Compound	Space group	System	Functional	Remark	Result
SrAgIn	Imm2	-	PBEsol	-	ΔEf -0.41 eV/atom
BaPtGa3	I4mm	-	SevenNet-l3i5 (machine-learned potential)	-	lowest Γ-point phonon frequency excluding acoustic modes (imaginary reported as negative) 50.02 cm⁻¹
Sc2ZrIn	P4/mmm	-	r²SCAN	without LO-TO splitting	ω_max(Γ) 212 cm⁻¹
TaNb4Mo	Cmmm	+2% strain along [100], no Poisson relaxation	r2SCAN+SOC	-	electronic density of states near the Fermi level (within about 0.2 eV) 1.216 states/eV per atom
barium zinc oxide	P3121	-	PBEsol	-	lowest Γ-point phonon frequency excluding acoustic modes (imaginary reported as negative) 69.26 cm⁻¹
TaVC2	Pmmn	-	GAM	-	electronic density of states near the Fermi level (within about 0.2 eV) 0.476 states/eV per atom
RbK2NaBr4	P2/m	-	PET-MAD-S 1.6 (machine-learned potential)	-	ΔEf -2.02 eV/atom
VNb	P4/nmm	-	MACE-MPA-0 (machine-learned potential)	-	volume 15.8 A^3/atom
InAl2P2As	I-4m2	-3% (110) biaxial strain	r²SCAN	-	strain component in the direction normal to (110) 2.921 %
MgLaNO	P4/mmm	-	LDA	-	volume 14.8 A^3/atom
HfZrB4	Immm	-	PBEsol	-	incompressibility 256 GPa
Gd3RhZn2	P4/mmm	-	PBEsol	-	electronic density of states near the Fermi level (within about 0.2 eV) 0.744 states/eV per atom; electron spin polarization in an energy window around EF -6.45 %; isotropic shear modulus μ (Hill approximation) 30.48 GPa; VRH Young's modulus 80.49 GPa; elastic stiffness coefficient c11 115.1 GPa; elastic stiffness coefficient c12 59.19 GPa